Calculations on the reaction Hf(NMe2)4 → C8H23HfN4* + H* (by C-H scission; Hf(NMe2)4 = tetrakis(dimethylamido)hafnium) at a full inhibitor layer of N,N-dimethylaniline (bound by PhNMe2 → C8H10N* + ½ H2; 2.0 per nm²) on bare W(110) (1.48 nm² cell) with r²SCAN+rVV10 yield a C–H distance between the reacting atoms in the transition state of 1.67 Å, a H–W distance between the reacting atoms in the transition state of 1.93 Å and a C–W distance between the reacting atoms in the transition state of 3.49 Å.

Calculations on gaseous Co(EtCp) (name: (ethylcyclopentadienyl)cobalt) with B2GP-PLYP-D3(BJ)//ωB97X-D3(BJ) (remark: this method's mean absolute error is over its lab check's limit) yield an adiabatic IP of 6.85 eV.

Calculations on one H2O molecule in Al2SiO5 with an amorphous structure (site of lowest insertion energy in one supercell, nearest atom of the unperturbed glass 2.23 Å from its center, tightest contact H–O 1.61 Å) with rev-vdW-DF2 on r²SCAN+rVV10 geometries (remark: not checked against measurements; a learned potential made the glass; bonds of the glass change; for the intact gas, which may also react with the glass) yield an incorporation energy relative to the isolated gas species (negative if bound) of -1.60 eV.

With PBEsol ΔSCF on r²SCAN+rVV10 geometries, we obtain for an S atom (bonded to H and C, and to Si of the surface) of intact adsorbed BuSH on dried amorphous SiO2, with strained, exposed Si and 1.4 free OH per nm² (coverage 0.69 per nm²) (remark: not checked against measurements; one small patch, and a learned potential made the glass; the surface is metastable, as it has a lower form) a core-level S 2p3/2 binding-energy shift (relative to S bonded to H and C in gaseous BuSH) of 1.66 eV.

Calculations on the reaction SiH2Cl2(g) → SiH2Cl* + Cl* (dissociative adsorption) at the two atoms of one dimer (bare Si and bare Si) on otherwise hydrogen-terminated silicon (001)-(2×1) with one gallium atom in the nearest equivalent top site not bonded to the reaction site (no H on Ga, 2.36 nm² surface cell) with rev-vdW-DF2//r²SCAN+rVV10 (remark: r2SCAN+rVV10 missed its lab check on barriers) yield an activation barrier relative to the adsorbed state of 0.12 eV, a transition state energy with respect to the isolated reactants of -0.36 eV, a reverse reaction barrier of 1.91 eV and an overall activation energy, largest rise from any state to a later one of 0.12 eV.

With HSE, we obtain for a Zn dopant on a Si site in 4H-silicon carbide [P6_3mc] (4H polytype, charge 0, spin 1, on the hexagonal site of Si, about Cs symmetry, nucleus: Zn with 4 C at 1.96 to 2.12 Å, part of the defect, 2.12 Å from the atom with the most spin) a zinc-67 nuclear quadrupole coupling constant (NQCC) of -42.9 MHz, an EFG asymmetry (V_xx − V_yy)/V_zz of 0.17, a Voronoi spin population of the atom of 0.155 electrons, a spin-up minus spin-down s occupation in the atom's PAW sphere of -0.017 electrons, a p contribution to the site's PAW-sphere spin magnetisation of 0.107 electrons and a d contribution to the site's PAW-sphere spin magnetisation of 0.059 electrons.

Calculations on a Zn atom (neighbours O at 1.89, 1.89, 2.15 and 2.32 Å; nearest metal Ga at 2.79 Å; 4.29 Å from the defect) at an O vacancy (charge +1; the missing O was bonded to 1 In and 2 Ga; nearest metals Ga at 1.7 Å, Ga at 2.2 Å, In at 2.5 Å, Ga at 3.1 Å and Ga at 3.4 Å) in non-crystalline In–Ga–Zn oxide with [In]:[Ga]:[Zn] = 1:4:1 with r²SCAN (remark: not checked against measurements; a learned potential made the glass; the isotropic part lacks core polarization; this form is never the stable one in HSE06) yield a ⁶⁷Zn isotropic hf coupling of 15.8 MHz, a smallest-magnitude principal value of the ⁶⁷Zn hyperfine tensor of 15.1 MHz, a principal ⁶⁷Zn HFCC (middle in magnitude) of 15.8 MHz and a principal value of A(⁶⁷Zn) with the largest magnitude of 16.5 MHz.

With RPBE//r²SCAN+rVV10, we obtain for the reaction BH* → B* + H* (decomposition of an adsorbed fragment; the group's H moves to a surface Si atom that is bonded to its site) bridging neighbouring atoms of two dimers in one row (Si and Si) on otherwise clean Si(001)-2×1 (2.36 nm² cell) (remark: not checked against measurements; a state with two lone dangling bonds may have a lower, spin-polarized form; its electronic state is in doubt; the surface rearranged as it relaxed) an E_rxn of 0.50 eV.

With a collision-limit estimate on r²SCAN-D4//PBE0-D3(BJ), we obtain for the gas-phase reaction ScCp2H → ScCp2 + H (remark: not checked against measurements) a log10 of an upper bound on the high-pressure rate constant in s⁻¹ at 200 °C of -14.0, a log10 of an upper bound on the high-pressure rate constant in s⁻¹ at 300 °C of -8.7 and a log10 of an upper bound on the high-pressure rate constant in s⁻¹ at 400 °C of -4.9.

With GGA-PBEsol, we obtain for Mo_3 cluster on the clean Ti-terminated TiN(111) surface (lowest-energy flat-lying configuration) (remark: includes a change of the slab's own moment; the slab's magnetism may be an artefact) a smallest Mo-Mo separation within the cluster of 2.25 Å, a d_min(Ti_surf) of 2.36 Å, a sum of the Bader charges of the cluster atoms of -1.57 e, a Σm_Hirshfeld over the cluster atoms (spin only) of 0.0 Bohr magnetons and an E_adh (vs. isolated cluster at its as-adsorbed geometry, positive if bound) of 11.43 eV.

Calculations on the MoO2Cl2/H2 process for Mo, MoO2Cl2(g) + 3 H2(g) → Mo(s) + 2 HCl(g) + 2 H2O(g) with ωB97M(2) with measured sublimation enthalpies (remark: the same calculation in ωB97M-V missed its lab check) yield a ΔH_r at 298 K of -0.21 eV.

Calculations on hunchunite (Au2Pb) (r2SCAN-optimized geometry) with r²SCAN + spin-orbit coupling yield an average carrier speed at the Fermi level of 4.80 ×10⁵ m/s.

Calculations on an O atom (bonded to 1 In, 1 Ga and 1 Zn at 1.86 to 2.08 Å) in amorphous InGaZnO4 (cooled at 270 K/ps) (defect-free, quenched sample 7) with r²SCAN with semicore states (remark: such values missed their lab check; a learned potential made the glass) yield a C_Q (e²qQ/h) of ¹⁷O of 5.16 MHz.

With r²SCAN, we obtain for an O atom (bonded to 3 Ga; 3.68 Å from the defect) at interstitial H (charge -1; as H on metal; nearest metals Ga at 1.5 Å, Ga at 1.8 Å, Ga at 3.0 Å, Ga at 3.1 Å and Ga at 3.2 Å) in amorphous Ga-Zn oxide (Ga:Zn = 5:1) (remark: such values missed their lab check; a learned potential made the glass; usually not the lowest form at this charge) a C_Q (e²qQ/h) of ¹⁷O of 6.11 MHz and an electric-field-gradient (EFG) asymmetry η of 0.30.

With ωB97M-V/SMD//B3LYP-D4, we obtain for the aqueous cleavage of the Si-Si bond of SiH(GeH3)2-SiH3 (a cluster model of SiGe) by F⁻ (3 further explicit waters, etchant at 1 mol/L, associative path) (remark: this method missed its lab check) a Gibbs energy of activation at 25 °C taken as the largest increase from the reactants or any preceding minimum of 111.6 kJ mol⁻¹, a log10 of the per-bond transition state theory rate in s⁻¹ at 25 °C in 1 M etchant of -6.8 and a log k_2 (Eyring, per bond, k_2 in M⁻¹ s⁻¹, 25 °C, infinite dilution) of -6.8.

With ωB97X-D3(BJ), we obtain for gaseous Cu(allyl)2⁺ (singlet, cation of: bis(allyl)copper) a Hirshfeld partial charge on copper of 0.60 e and a Hirshfeld charge on each allyl ligand of 0.20 e.